Calculated properties

With DFT-r2SCAN, we obtain for Sr2MoW3S12 (space group C2) a mean nearest-neighbour (NN) distance of tungsten for a coordination number of 7 of 2.466 Å and a mean nearest-neighbour (NN) distance of molybdenum for a coordination number of 7 of 2.473 Å.